Calculated properties

rVV10 run on SnSe2 [R-3m], nanosheet, 3L finished: cleaving energy = 0.36 J m⁻²
rVV10 run on TaSn2S4Se2 [C2/m], nanosheet, 1 layer thick finished: cleaving energy = 0.37 J m⁻²